Formula, System, Theory, Remark, Total energy difference with respect to the monoclinic polymorph [meV per formula unit]
tetragonal (P42/nmc) ZrO2 co-doped with 12.5 at.% Al and 6.25 at.% Mo (cation basis), "0 GPa, Zr26Al4Mo2O64 quasirandom supercell, single configuration", HSE06 on r2SCAN+rVV10 geometries, "the same calculation in r2SCAN+rVV10 missed its lab check; the monoclinic phase is strongly distorted; the tetragonal cell is distorted, and is tetragonal only on average", 13.1
tetragonal (P42/nmc) ZrO2 co-doped with 6.25 at.% Al and 6.25 at.% V (cation basis), "0 GPa, Zr28Al2V2O64 quasirandom supercell, single configuration", DFT (r2SCAN), "the same calculation in r2SCAN+rVV10 missed its lab check; the tetragonal cell is distorted, and is tetragonal only on average", 0.4